DFT results

[r²SCAN+rVV10] freestanding Hf0.5Zr0.5O2 membrane with (100) faces and 6 cation layers, derived from the polar oIII polymorph (Pca2_1), polar axis c, Hf and Zr in alternate planes, 1×2 cell, bare, doped with 1 Si for Hf per 51 Å² cell, dopants in the outermost cation layer at the face with the lower vacuum level before doping (remark: this method missed its lab check; the doped film is only metastable; includes the doped film's leaving its phase with the dopants in the middle): segregation energy relative to the film center (negative = favorable) = -0.323 eV per Si